Simulation summary

- Hf2ZrTiO8 (C2/m), +1.5% biaxial strain in the (001) plane, other dimensions held: DD-r²SCANH computed band gap 4.48 eV
- orthorhombic Cu2ZnSiS4, +4.5% uniaxial strain along [010], other dimensions held: hybrid DFT (HSE06) computed band gap 2.60 eV; vs measured: unstrained Cu2ZnSiS4 (orthorhombic, wurtzite-derived, Pmn21): band gap = 3.04 eV
- Ti2MnNi2CoAl2 (P-4m2): HISS computed band gap 0.00 eV
- MgZnSSe (P2/m): SOGGA11 computed band gap 0.00 eV
- Sr3HfZrO7 (I4mm), on the lattice of Sr3HfTiO7: DFT (r2SCAN) computed band gap 4.02 eV
- AgCuIn2S4 (C2): HSEsol computed band gap 1.18 eV
- Pb6S5Se (C2/m), +1.6% uniaxial strain along [100]: M06-SX computed band gap 0.79 eV
- HfTeHI (R3m), +6.75% shear strain between [1-100] and [0001]: DD-PBE0 computed band gap 1.95 eV
- IrSn2 (I4/mcm): DFT (PBEsol) computed band gap 0.00 eV; vs measured: IrSn2 (Fm-3m): band gap = 0 eV (a metal, no gap)
- ordered Mg0.25Cd0.75Te (Pmm2): DFT (PBEsol) computed band gap 1.01 eV
- TaIr3Al2 (P4/mmm), at 20 GPa: HSE12s+SOC computed band gap 0.00 eV
- Nb8Ni3Pd (C2/m): hybrid DFT (HSE06) computed band gap 0.00 eV
- C26H18Se2 (P-1): DFT (LDA) computed band gap 1.84 eV
- YRhH6 (R-3m), -3% uniaxial strain along [0001]: DFT (r2SCAN) computed band gap 1.55 eV
- Ni4InGa5 (Cm): DFT (r2SCAN) computed band gap 0.00 eV
- normal spinel Mg2SnO4: hybrid DFT (HSE06) computed band gap 3.75 eV
- Sc4Tl4Te7Se (R3m): r²SCANh computed band gap 0.61 eV
- Mg6WO8 (Fm-3m): DFT (r2SCAN) computed band gap 0.00 eV
- Rb4HfS4 (I-42m), at 1 GPa: DSH computed band gap 4.96 eV
- NbNiAs (P-62m): HISS computed band gap 0.00 eV
- ordered Ta0.625Nb0.375 (P4/mmm): LDA+SOC computed band gap 0.00 eV
- C10H8As3O6Ta (C2): DSH computed band gap 3.73 eV
- AgCuHgSnTe4 (I-4), -3% uniaxial strain along [100]: hybrid DFT (HSE06) computed band gap 0.21 eV
- Bi2Si3O9 (P63/m), +1.2% uniaxial strain along [1-100]: M11 computed band gap 10.68 eV